Calculated properties

Ni6Co2Mn6MoO24 (P-3) by HSE06 (remark: the magnetic order is undecided) => largest local moment 2.55 μB, net magnetization 0.19 T, energy of the lowest non-ferromagnetic order relative to the ferromagnetic state -59 meV per magnetic atom
RbSnAs (P6<sub>3</sub>mc, No. 186) by r²SCAN => crystal density 4.57 g/cc, formation energy with respect to competing phases -21 meV per atom, atomization energy per atom 2.76 eV/atom